DFT results

tetragonal LaPd2Au4 in I4/mmm by r²SCAN => occupation n_5d per La atom 2.2, mean energy of the filled lanthanum 5d states measured from the Fermi level -3.63 eV, occupation n_4f per La atom 0.2, mean energy of the filled lanthanum 4f states measured from the Fermi level -3.25 eV, occupation n_4d per Pd atom 9.4, mean energy of the filled palladium 4d states measured from the Fermi level -2.45 eV
tetragonal Zr4CuAs in P4/mcc by r²SCAN => occupation n_4p per As atom 3.6, mean energy of the filled arsenic 4p states measured from the Fermi level -4.19 eV
triclinic Ca10(AsO4)6(CO3) in P1 by r²SCAN => occupation n_2p per O atom 5.1, VBM-referenced center of mass of the occupied O 2p partial DOS -2.30 eV
trigonal KIrZnH6 in P312 by r²SCAN => occupation n_1s per H atom 1.3, VBM-referenced center of mass of the occupied H 1s partial DOS -3.18 eV
TiPd2Al3 in P4/mmm by r²SCAN => occupation n_3d per Ti atom 3.0, mean energy of the filled titanium 3d states measured from the Fermi level -1.37 eV, occupation n_4d per Pd atom 9.4, mean energy of the filled palladium 4d states measured from the Fermi level -4.17 eV, occupation n_3p per Al atom 2.2, mean energy of the filled aluminum 3p states measured from the Fermi level -3.78 eV
hexagonal WMoSe3S in P-6m2 by r²SCAN+rVV10 => occupation n_5d per W atom 4.9, VBM-referenced center of mass of the occupied W 5d partial DOS -3.56 eV, occupation n_4d per Mo atom 5.2, VBM-referenced center of mass of the occupied Mo 4d partial DOS -2.99 eV, occupation n_4p per Se atom 4.2, VBM-referenced center of mass of the occupied Se 4p partial DOS -3.56 eV
trigonal Mg7In4Sn in P-3m1 by r²SCAN => occupation n_5s per In atom 1.5, mean energy of the filled indium 5s states measured from the Fermi level -5.11 eV, occupation n_5p per In atom 2.7, mean energy of the filled indium 5p states measured from the Fermi level -2.91 eV, occupation n_5s per Sn atom 1.7, mean energy of the filled tin 5s states measured from the Fermi level -7.15 eV
rhombohedral Sr3HgPtO6 in R-3c by r²SCAN => occupation n_5d per Hg atom 9.9, VBM-referenced center of mass of the occupied Hg 5d partial DOS -6.07 eV, occupation n_5d per Pt atom 7.6, VBM-referenced center of mass of the occupied Pt 5d partial DOS -3.84 eV, occupation n_2p per O atom 5.1, VBM-referenced center of mass of the occupied O 2p partial DOS -2.78 eV